formula, symmetry, theory, result
C26H16N6, "P-1, No. 2", r²SCAN+rVV10 shifted to the HSE06 gap, long-wavelength limit of the optical refractive index n∞ 1.82; high-frequency dielectric constant ε∞ 3.33; optical constant n at 589 nm 1.90; long-wavelength birefringence 0.506; birefringence Δn at 589 nm 0.562; constringence 11
Ni4CaSi2, "I4/mcm, No. 140", r²SCAN, Ca 3d projected DOS at the Fermi level (states/eV per Ca atom) 0.21; Ni 3d projected DOS at the Fermi level (states/eV per Ni atom) 0.46; Si 3p projected DOS at the Fermi level (states/eV per Si atom) 0.31